DFT results

When HfVPt2Se8 (P2/m) (spins alternating (100) planes) is calculated with r2SCAN+D3(BJ), the net spin moment is 0.00 μ_B/atom.
We ran LDA (VWN) on tetragonal CrFe₂Ni₅ (#139) (-3% (001) biaxial strain) (remark: doubtful) and found that its net spin moment is 0.61 μ_B/atom.
We ran TM on monoclinic MnAuSe₄ (#10) (++− spin pattern) and found that its net spin moment is 0.12 μ_B/atom.
We ran mTASK on orthorhombic Nb₆MoCo₅ (#71) and found that its net spin moment is 0.75 μ_B/atom.
When orthorhombic NbRuCoAl (#47) is calculated with HSE, the net spin moment is 0.28 μ_B/atom.
When NiCu2Mn2O6 (R3) is calculated with PBEsol+SOC, the net spin moment is 0.18 μ_B/atom.
When GdNbO4 (C2/c) (+1% biaxial strain in the (001) plane) is calculated with GGA-PBEsol, the net spin moment is 1.17 μ_B/atom.
We ran rSCAN on tetragonal FeZr₂Ga₂ (#127) (same cell size and shape as FeTi₂Ga₂) and found that its net spin moment is 0.24 μ_B/atom.
When MnFe (Pm-3m) is calculated with PBEsol+SOC, the net spin moment is 1.51 μ_B/atom.
When rhombohedral CrTi₅HfN₇ (#160) is calculated with r²SCAN, the net spin moment is 0.17 μ_B/atom.
When hexagonal Fe₃Ge is calculated with PBEsol+SOC, the net spin moment is 1.62 μ_B/atom. In experiments on it, the saturation moment per atom is 1.65 μB (hexagonal D0_19 (ε), 0 K).
We ran HSE on Ca3CrN3 (Cmcm) (on the lattice of Ca3TiN3) and found that its net spin moment is 0.14 μ_B/atom.
When tetragonal UGeSe (#139) (under uniaxial strain of +0.5% in the [001] direction) is calculated with HSE, the net spin moment is 0.71 μ_B/atom.
When Co4Pd (R-3m) is calculated with GGA-PBEsol, the net spin moment is 1.41 μ_B/atom.
When cubic MoCu₃ (#223) is calculated with mBEEF, the net spin moment is 0.74 μ_B/atom.
When Nb2MnFeIr2Al2 (P-4m2) (+1.5% biaxial strain in the (001) plane) is calculated with MS1, the net spin moment is 0.12 μ_B/atom.